Computed values

formula  symmetry  case  theory  remark  work function [eV]
MgCo4Ge6  I-42m  (001) surface, 8.6 Å film  DFT (LDA)  doubtful  4.90
V6Mo  -  film, in (100) orientation,, thickness ≈ 9 Å, indexed as {332} in the underlying cubic cell  BEEF-vdW  -  4.06
Sc4Ni2ZnGa(10-10)  R-3m  t_film = 3.9 Å  DFT (r2SCAN)  -  3.31
indium monoselenide  -  film, in (001) orientation,, approximately 9 Å thick, with Ga on the outermost In sites  DFT (r2SCAN)  -  4.43